We ran N12 on a neutral In-on-Rh antisite (site 1 of 3) in Ca2Rh4InGa3 (P-4m2) (30-atom cell) and found that its D(E) averaged from about 0.4 eV below to about 0.4 eV above EF is 0.469 states/eV per atom.
When V substituting for Al (next to 9 Al and 3 Mn) in γ2-Mn5Al8 (R3m) (1 in 16) is calculated with DFT (PBEsol), the D(E) averaged from about 0.4 eV below to about 0.4 eV above EF is 0.670 states/eV per atom, the spin polarization near the Fermi level is -13.32 %, the total spin moment per cell is 2.89 Bohr magnetons and the largest single-site spin moment (m_max) is 0.936 Bohr magnetons.
When a neutral missing Ga atom in tetragonal Zn3GaO4 (I-42m) (supercell of 32 atoms) is calculated with r2SCAN meta-GGA, the mean radial shift ⟨Δr⟩ of the defect's first neighbours (negative if inward) is 0.248 angstrom and the displacement d_max of the most displaced host atom is 0.249 angstrom.
We ran HSE06 hybrid DFT on cubic ordered SrTa0.5Nb0.5O3 (Fm-3m) and found that its calculated E_gap is 0.0 eV.